Computed values

At the transition-state theory on ωB97M-V//r2SCAN+rVV10 level, HfI4 adsorbed on a full inhibitor layer of (dimethylamino)trimethylsilane (bound by SiMe3(NMe2) + H* → SiC3H9* + C2H7N; 2.8 per nm²), less one molecule per cell, on amorphous SiO₂ surface with an OH density of 4.1 nm⁻² (1.45 nm² surface unit cell, gas-phase pressure of 10 Pa) (remark: not checked against measurements; one patch of a glass that a learned potential made; the slab has a lower form; with estimated vibrations) shows a log10 θ_mol,eq (fractional, non-reactive) at 250 °C of -4.5.
According to transition-state theory on ωB97M-V//r2SCAN+rVV10, tricarbonyl(trimethylenemethane)ruthenium adsorbed on a full inhibitor layer of trichloro(propyl)silane (bound by Si(nPr)Cl3 + H* → SiC3H7Cl2* + HCl; 2.6 per nm²), less one molecule per cell, on amorphous Si₃N₄ surface with 4.3 NH₂ nm⁻² and 4.3 NH nm⁻² (1.16 nm² surface unit cell, gas-phase pressure of 10 Pa) (remark: not checked against measurements; one patch of a glass that a learned potential made; the slab has a lower form; with estimated vibrations) has a log10 θ_mol,eq (fractional, non-reactive) at 250 °C of -9.0.
According to transition-state theory on rev-vdW-DF2//r2SCAN+rVV10, tetrakis(ethylmethylamido)hafnium adsorbed on a full inhibitor layer of (dimethylamino)trimethylsilane (bound by SiMe3(NMe2) → SiC5H14N* + ½ H2; 2.0 per nm²) on bare W(110) slab (1.48 nm² surface unit cell, gas-phase pressure of 10 Pa) (remark: not checked against measurements; its electronic state is in doubt; with estimated vibrations) has a log10 θ_mol,eq (fractional, non-reactive) at 250 °C of -10.9.